Calculated properties

Calculations on ZnCdMgS$_{3}$ (Cmc2$_{1}$, orthorhombic) with SevenNet-l3i5 (machine-learned potential) yield a formation enthalpy of -0.94 eV per atom.

With DFT (PBEsol), we obtain for In4AlP3As2 (Cm) a formation enthalpy of -0.27 eV per atom.

With r2SCAN meta-GGA, we obtain for t-tellurium(0001) surface (10.0 Å film) an E$_{surf}$ of 0.38 J/m².

Calculations on a 2D form of Sb$_{2}$Se$_{2}$Te (R$\bar{3}$m, rhombohedral) (1 layer) with PBE+D3(BJ) yield a calculated electronic band gap of 0.84 eV.